Calculated properties

When Au2Ni3AgIn2 (C222) is calculated with WC (remark: doubtful: it includes the strain energy of another functional's geometry), the E_mix (ref. AuAg2In and AuNi2In, both I-4m2) is 44.57 meV/atom.